At the RPBE on rescaled PBEsol geometries level, a free-standing 1.73 nm thick (100) film of Co in Fm-3m (10 atomic layers) shows a highest atom-resolved magnetic moment of 1.88 μ_B, a minimum local magnetic moment (negative if antiparallel to the largest) of 1.69 μ_B and a sum of local magnetic moments per 10-atom cell of 17.40 μ_B.